Simulation summary

HSE run on Zn₄SSePo₂ (I-42m) (remark: doubtful: it includes the strain energy of another functional's geometry) finished: formation energy from the elements = -0.6 eV per atom
GGA-PBEsol run on PdCu (R-3m), (11-20) surface, 9.4 Å film finished: specific surface energy = 1.9 J/m²
PET-OMat-S (machine-learned potential) run on Ca2ZrPd9 (P4/mmm), neutral Pd interstitial, 24-atom cell, from the pure elements finished: formation energy E_f = 1.8 eV
v2-sregTM run on TaW (Fd-3m), (110) surface, 9.1 Å film finished: work function = 4.9 eV
r²SCAN run on Fe₅Ni₆Si (C2/m), neutral V_Ni center (next to 7 Fe, 4 Ni and 1 Si), 24-atom cell finished: density of states within about 0.4 eV of the Fermi energy = 0.646 states/eV per atom, DOS spin polarization near E_F = -50.69 %, total magnetic moment per cell = 35.52 Bohr magnetons, maximum local spin moment = 3.022 Bohr magnetons
r²SCAN run on MgZr3 (Fmmm) finished: Debye temperature from elastic constants = 329.3 K
MGGAC run on RaSr2S3 (P-3m1), neutral S vacancy (next to 6 Sr), 24-atom cell finished: total magnetic moment per cell = 0.005 Bohr magnetons, maximum local spin moment = 0.000 Bohr magnetons
DFT-LDA run on InSb₂Se (P-1), (010) surface, 20.9 Å film (remark: doubtful: it includes the strain energy of another functional's geometry) finished: specific surface energy = 0.1 J/m²
HSE run on SrY₃Zn₄ (P4/mmm) finished: density of states within about 0.4 eV of the Fermi energy = 0.597 states/eV per atom
rev-vdW-DF2 run on Ta₄Nb (I4/m) finished: density of states within about 0.2 eV of the Fermi energy = 1.381 states/eV per atom
r²SCAN run on Ti₆MoCo₅ (Immm) (remark: doubtful) finished: Voigt–Reuss–Hill shear modulus = 86.49 GPa, aggregate Young's modulus Y (VRH) = 219.8 GPa, ν_VRH = 0.271, speed of sound (longitudinal, polycrystalline) = 6.333 km s⁻¹, speed of sound (shear waves, polycrystal) = 3.551 km s⁻¹, Debye temperature from elastic constants = 492.0 K
PET-OMat-S (machine-learned potential) run on TiCo₂Al (Imm2), (100) surface, 9.2 Å film finished: specific surface energy = 2.3 J/m²
r²SCAN run on Hf₂SnS₅Se, neutral Se_S center (site 2 of 5) in a sheet, 27-atom cell (remark: doubtful) finished: electron affinity (EA) = 5.4 eV
HSE run on Zr4NiCu (I422), (100) surface, 6.5 Å film (remark: doubtful: it includes the strain energy of another functional's geometry) finished: specific surface energy = 1.8 J/m²
r²SCAN run on Cr₃Pt₃Au₂ (Cmmm) (remark: not the ground state) finished: speed of sound (longitudinal, polycrystalline) = 4.066 km s⁻¹, speed of sound (shear waves, polycrystal) = 1.947 km s⁻¹, Debye temperature from elastic constants = 260.6 K
GGA-PBEsol run on HfSi (Fm-3m) finished: calculated energy band gap = 0.0 eV
MS0 run on Sn₂GeTe₄ (P-1), neutral Krᵢ center, 35-atom cell finished: density of states within about 0.4 eV of the Fermi energy = 0.416 states/eV per atom
HSE run on Mg₂Y (I4₁/amd), (001) surface, 20.6 Å film (remark: doubtful: it includes the strain energy of another functional's geometry) finished: specific surface energy = 0.9 J/m²
r²SCAN run on WTi₅C₄Si₂ (P3m1), neutral V_Ti center (site 5 of 5), 48-atom cell finished: density of states within about 0.4 eV of the Fermi energy = 0.315 states/eV per atom
GGA-PBEsol run on Li₂ZnSiS₄ (I-4), (100) surface, 11.1 Å film finished: valence band maximum below the vacuum level = 6.4 eV
MACE-MPA-0 (machine-learned potential) run on CdSnCl₆ (R-3) finished: bulk modulus B_0 = 16 GPa
GGA-PBEsol run on Ba₂TiNbO₆ (P4/mmm), neutral Nbᵢ center, 30-atom cell finished: density of states within about 0.4 eV of the Fermi energy = 0.304 states/eV per atom
HSE run on Hf₅Rh₄Zn (P4/mmm), (110) surface, 9.3 Å film finished: calculated energy band gap = 0.0 eV
r²SCAN run on Mn₂Fe₄Ni (Imm2) finished: cell volume per atom = 13 Å³ per atom
GGA-PBEsol run on MnPbTeO₆ (P312), neutral V_O center, 27-atom cell, from the pure elements (remark: not the ground state) finished: formation energy E_f = 2.6 eV
r²SCAN run on Ti₂CuAl₃ (P3m1), Pt_Cu center, 1 in 4 finished: density of states within about 0.4 eV of the Fermi energy = 0.682 states/eV per atom
r²SCAN run on In₃Sb₂ (P-3m1), (10-10) surface, 4.2 Å film finished: work function = 4.2 eV
GGA-PBEsol run on Hf₃Si₂ (P4/mbm), Au_Hf center (4-fold site), 1 in 24 finished: ΔE_sub = 0.8 eV
HSE run on In₂AlAsSb₂ (Pm) finished: calculated largest eigenvalue gap in the neighborhood of the Fermi level = 0.498 eV, calculated E_LUMO − E_HOMO = 0.498 eV
GGA-PBEsol run on VH₄O₂I₂ (C2/m) (remark: doubtful) finished: harmonic mean of the directional hole effective masses = 7.404 m_e
TPSSh run on Rb₆Zn₃PTe₅ (P-1), far pair finished: calculated largest eigenvalue gap in the neighborhood of the Fermi level = 1.458 eV, calculated E_LUMO − E_HOMO = 0.927 eV, total magnetic moment per cell = 2 Bohr magnetons, maximum local spin moment = 0.335 Bohr magnetons
r²SCAN run on Zr₂N₂Te (P-3m1), neutral V_Te center, 30-atom cell, from the pure elements finished: formation energy E_f = 2.2 eV